| formula | system | theory | remark | closest bonding distance of adsorbate Cl to surface Ru [Å] | maximum change in Si–Cl bond length upon adsorption [Å] | maximum change in Si–H bond length upon adsorption [Å] |
|---|---|---|---|---|---|---|
| SiH2Cl2 on an otherwise clean Ru(10-10) surface | coverage 1.09 per nm², intact | r²SCAN+rVV10 | at best metastable, as a reacted form is lower in r2SCAN+rVV10 | 2.55 | 0.029 | 0.003 |